At the r²SCAN level, hexagonal Ca$_{3}$Cu$_{8}$Sn$_{4}$ (P6$_{3}$mc) shows a Fermi-level DOS projected onto Ca 3d orbitals (per eV per Ca atom) of 0.37, a Fermi-level DOS projected onto Cu 3d orbitals (per eV per Cu atom) of 0.11, a Fermi-level DOS projected onto Sn 5s orbitals (per eV per Sn atom) of 0.032 and a Fermi-level DOS projected onto Sn 5p orbitals (per eV per Sn atom) of 0.57. According to r²SCAN, Heusler Ru$_{2}$HfSn has a Fermi-level DOS projected onto Ru 4d orbitals (per eV per Ru atom) of 0.064, a Fermi-level DOS projected onto Hf 5d orbitals (per eV per Hf atom) of 0.005, a Fermi-level DOS projected onto Sn 5s orbitals (per eV per Sn atom) of 0.00 and a Fermi-level DOS projected onto Sn 5p orbitals (per eV per Sn atom) of 0.005. According to r²SCAN, orthorhombic CuZn$_{2}$Al (Pmmn) has a Fermi-level DOS projected onto Cu 3d orbitals (per eV per Cu atom) of 0.057, a Fermi-level DOS projected onto Zn 3d orbitals (per eV per Zn atom) of 0.008 and a Fermi-level DOS projected onto Al 3p orbitals (per eV per Al atom) of 0.25. According to r²SCAN, ZrRh3Al2 (P4/mmm) has a Fermi-level DOS projected onto Zr 4d orbitals (per eV per Zr atom) of 0.89, a Fermi-level DOS projected onto Rh 4d orbitals (per eV per Rh atom) of 0.32 and a Fermi-level DOS projected onto Al 3p orbitals (per eV per Al atom) of 0.14. At the r²SCAN level, triclinic Zr$_{6}$PdN (P-1) shows a Fermi-level DOS projected onto Zr 4d orbitals (per eV per Zr atom) of 0.94, a Fermi-level DOS projected onto Pd 4d orbitals (per eV per Pd atom) of 0.37 and a Fermi-level DOS projected onto N 2p orbitals (per eV per N atom) of 0.059. According to r²SCAN, tetragonal Ti$_{3}$NbGa$_{2}$ (P4/mmm) has a Fermi-level DOS projected onto Ti 3d orbitals (per eV per Ti atom) of 0.93, a Fermi-level DOS projected onto Nb 4d orbitals (per eV per Nb atom) of 0.79, a Fermi-level DOS projected onto Ga 4s orbitals (per eV per Ga atom) of 0.012 and a Fermi-level DOS projected onto Ga 4p orbitals (per eV per Ga atom) of 0.26. At the r²SCAN level, Hf2AuAl3 (Fmmm) shows a Fermi-level DOS projected onto Hf 5d orbitals (per eV per Hf atom) of 0.58, a Fermi-level DOS projected onto Au 5d orbitals (per eV per Au atom) of 0.085 and a Fermi-level DOS projected onto Al 3p orbitals (per eV per Al atom) of 0.090. At the r²SCAN level, Sc4CoNi2Au (R-3m) shows a Fermi-level DOS projected onto Sc 3d orbitals (per eV per Sc atom) of 0.44, a Fermi-level DOS projected onto Co 3d orbitals (per eV per Co atom) of 0.24, a Fermi-level DOS projected onto Ni 3d orbitals (per eV per Ni atom) of 0.41 and a Fermi-level DOS projected onto Au 5d orbitals (per eV per Au atom) of 0.12.